Task: estimate the r2SCAN result for a Zn atom (bonded to 4 O; 4.00 Å from the defect) at an O vacancy holding one H (charge -1; as H on metal; the missing O was bonded to 1 In, 1 Ga and 2 Zn; nearest metals Ga at 1.9 Å, Zn at 2.4 Å, Zn at 2.5 Å, In at 2.9 Å and Ga at 3.4 Å) in amorphous InGaZnO4 (cooled at 270 K/ps) (remark: such values missed their lab check; a learned potential made the glass; it may ionize in a larger cell; metals trap two of the electrons, and in HSE06 such forms are almost never as stable as charge +1).
Answer: C_Q (e²qQ/h) of ⁶⁷Zn -27.6 MHz and quadrupole asymmetry parameter η 0.41

Q: What does r2SCAN give for a Zn atom (bonded to 4 O; 3.62 Å from the defect) at an O vacancy holding two H (charge +2; as one H on metal and a hydroxyl; the missing O was bonded to 1 In, 2 Ga and 1 Zn; nearest metals Ga at 1.7 Å, Ga at 2.2 Å, In at 2.4 Å, Zn at 2.5 Å and Zn at 3.6 Å) in a-In–Ga–Zn–O with cation ratio In:Ga:Zn = 1:2:1 (remark: such values missed their lab check; a learned potential made the glass)?
A: The C_Q (e²qQ/h) of ⁶⁷Zn is -21.4 MHz and the quadrupole asymmetry parameter η is 0.45.

Task: estimate the HSE06 on r²SCAN geometries result for a Zn atom (bonded to 4 O at 1.90 to 2.01 Å) in amorphous In-Ga-Zn oxide (In:Ga:Zn = 10:1:1) (defect-free, quenched sample 1) (remark: such values missed their lab check; a learned potential made the glass; the sign means little, as η is near 1).
Answer: C_Q (e²qQ/h) of ⁶⁷Zn -18.9 MHz

Q: What does HSE06 on r²SCAN geometries give for a Zn atom (bonded to 4 O; 3.46 Å from the defect) at an O vacancy holding one H (charge +1; as H on metal; the missing O was bonded to 2 In and 2 Zn; nearest metals Zn at 1.8 Å, In at 2.2 Å, In at 2.4 Å, Zn at 2.6 Å and Zn at 3.0 Å) in indium zinc oxide (amorphous, 1 In per 3 Zn) (remark: such values missed their lab check; a learned potential made the glass)?
A: The C_Q (e²qQ/h) of ⁶⁷Zn is 18.9 MHz.

Task: estimate the r2SCAN result for a Zn atom (bonded to 5 O; 3.78 Å from the defect) at interstitial H (charge -1; as H on metal; nearest metals Zn at 1.7 Å, Zn at 1.9 Å, Ga at 2.4 Å, Ga at 3.2 Å and Zn at 3.3 Å) in gallium zinc oxide (amorphous, 1 Ga per 1 Zn) (remark: such values missed their lab check; a learned potential made the glass; usually not the lowest form at this charge; the sign means little, as η is near 1).
Answer: C_Q (e²qQ/h) of ⁶⁷Zn 14.9 MHz and quadrupole asymmetry parameter η 0.99

Q: What does LAK on r²SCAN geometries give for a Zn atom (bonded to 4 O at 1.98 to 2.00 Å) in a-In–Ga–Zn–O with cation ratio In:Ga:Zn = 1:1:4 (defect-free, quenched sample 1) (remark: such values missed their lab check; a learned potential made the glass; the sign means little, as η is near 1)?
A: The C_Q (e²qQ/h) of ⁶⁷Zn is 15.0 MHz.

Task: estimate the r2SCAN result for a Zn atom (bonded to 4 O; 3.48 Å from the defect) at an O vacancy holding one H (charge +1; as H on metal; the missing O was bonded to 3 In; nearest metals In at 2.1 Å, In at 2.1 Å, In at 2.6 Å, In at 3.3 Å and Zn at 3.5 Å) in a-In–Ga–Zn–O with cation ratio In:Ga:Zn = 2:1:2 (remark: such values missed their lab check; a learned potential made the glass).
Answer: C_Q (e²qQ/h) of ⁶⁷Zn 24.0 MHz and quadrupole asymmetry parameter η 0.81

Q: What does LAK on r²SCAN geometries give for a Zn atom (bonded to 4 O; 3.73 Å from the defect) at interstitial H (charge +1; as a hydroxyl; nearest metals In at 2.6 Å, In at 2.8 Å, Ga at 2.8 Å, In at 2.9 Å and Ga at 3.1 Å) in a-In–Ga–Zn–O with cation ratio In:Ga:Zn = 2:1:1 (remark: such values missed their lab check; a learned potential made the glass)?
A: The C_Q (e²qQ/h) of ⁶⁷Zn is -14.0 MHz.

Q: What does HSE06 on r²SCAN geometries give for a Zn atom (bonded to 3 O; to 4 O without the defect; 3.93 Å from the defect) at interstitial H (charge -1; as a hydroxyl; nearest metals Zn at 2.4 Å, In at 2.4 Å, In at 2.8 Å, Zn at 3.0 Å and In at 3.0 Å) in indium zinc oxide (amorphous, 1 In per 2 Zn) (remark: such values missed their lab check; a learned potential made the glass; it may ionize in a larger cell; metals trap two of the electrons, and in HSE06 such forms are almost never as stable as charge +1)?
A: The C_Q (e²qQ/h) of ⁶⁷Zn is 10.4 MHz.

Task: estimate the r2SCAN result for a Zn atom (bonded to 5 O at 1.99 to 2.14 Å) in a-In–Ga–Zn–O with cation ratio In:Ga:Zn = 4:2:3 (defect-free, quenched sample 1) (remark: such values missed their lab check; a learned potential made the glass).
Answer: C_Q (e²qQ/h) of ⁶⁷Zn -10.0 MHz and quadrupole asymmetry parameter η 0.88

Task: estimate the HSE06 on r²SCAN geometries result for a Zn atom (bonded to 4 O; 2.58 Å from the defect) at an O vacancy (charge +2; the missing O was bonded to 1 In and 2 Zn; nearest metals In at 2.3 Å, Zn at 2.6 Å, Zn at 2.9 Å, Zn at 2.9 Å and Zn at 3.1 Å) in a-In–Ga–Zn–O with cation ratio In:Ga:Zn = 1:3:6 (remark: such values missed their lab check; a learned potential made the glass).
Answer: C_Q (e²qQ/h) of ⁶⁷Zn 36.9 MHz

Task: estimate the HSE06 on r²SCAN geometries result for a Zn atom (bonded to 4 O; 3.59 Å from the defect) at an O vacancy holding two H (charge +2; as one H on metal and a hydroxyl; the missing O was bonded to 2 In and 2 Zn; nearest metals In at 2.0 Å, Zn at 2.5 Å, In at 2.8 Å, Zn at 3.1 Å and Zn at 3.5 Å) in a-In–Ga–Zn–O with cation ratio In:Ga:Zn = 1:1:2 (remark: such values missed their lab check; a learned potential made the glass).
Answer: C_Q (e²qQ/h) of ⁶⁷Zn 21.2 MHz